Computed values

1. monoclinic HfO2 (space group P2_1/c), Cu–Mg complex (Cu_i–Mg_Hf), charge +2, spin 1/2, about C1 symmetry, nucleus: Hf with 7 O at 2.03 to 2.26 Å, 2.12 Å from the atom with the most spin: r2SCAN on HSE06 geometries (remark: hardly checked against measurements for such a metal; the isotropic part lacks core polarization) ¹⁷⁷Hf isotropic hyperfine parameter a_iso -19.7 MHz, dipolar ¹⁷⁷Hf hyperfine coupling constant T (A∥ = a_iso + 2T) -0.50 MHz
2. ZrHfO4 (space group Pc), Si–F complex (Si_Hf–F_O), polar orthorhombic phase, Hf and Zr in alternate (001) planes, charge 0, spin 1/2, on the O site with 2 Hf and 1 Zr at a mean 2.11 Å, about C1 symmetry, nucleus: Hf with 7 O at 2.03 to 2.26 Å, 3.39 Å from the atom with the most spin: DD-PBE0 on HSE06 geometries (remark: this charge is never the stable one; the isotropic part lacks core polarization) ¹⁷⁷Hf isotropic hyperfine parameter a_iso 16.2 MHz, dipolar ¹⁷⁷Hf hyperfine coupling constant T (A∥ = a_iso + 2T) 1.07 MHz